manganese substituted for aluminum at the coincidence-site-lattice (CSL) interface of RuAl(110) and Ti(0001), 1 solute per 1.26 nm², 10:18 surface unit cell match, twist angle 5.3°, Ti strain -2.2% and -4.2%
functional: r2SCAN meta-GGA
remark: not checked against measurements; an idealized interface, with no sites tried inside the Ti; a lower structure may exist; a lower, rearranged form isn't counted; the conductor would break within itself first
fracture-surface segregation energy of a substitutional solute relative to bulk RuAl, solute on the RuAl side (negative if bound): -0.11 eV

Ti substituting for Ru at the RuAl(110)/Ta-terminated WC-type TaN(0001) coincidence interface, solute coverage 1 atom per 1.51 nm², 6:10 coincidence cell, 24.7° rotation, TaN strained 1.6% and -0.5%
functional: r2SCAN meta-GGA
remark: not checked against measurements; an idealized interface, with no sites tried inside the TaN; its electronic state is unsure; the host has moments that may be an artifact; the conductor would break within itself first
fracture-surface segregation energy of a substitutional solute relative to bulk RuAl, solute on the RuAl side (negative if bound): -0.91 eV